Compound  Space group  System  Functional  Remark  Result
monoclinic Mn3 S2 Te2 Zn1  No. 6  sheared by +3.6% between the [001] and [010] axes  HSE06  doubtful: the differences between the cells may be largely numerical noise or rounding  Γ-point frequency of the computational cell's topmost phonon branch 314.8 1/cm
orthorhombic Li6 Sn1 Zr1  No. 38  in the Mg6ZrSn lattice  r2SCAN  -  average nearest-neighbor distance ⟨dNN⟩ 3.022 angstrom; mean Li-site bond distance (CN = 12) 3.162 angstrom